Computed values

## SnSSe (P3m1), atomically thin sheet, 2 ML
DFT (LDA) results
ionization potential (IP): 6.43 eV

## HfSn₃S₈ (Cm)
DFT-PBE results
calculated maximum gap around the Fermi energy: 0.270 eV
calculated energy gap between occupied and unoccupied states: 0.270 eV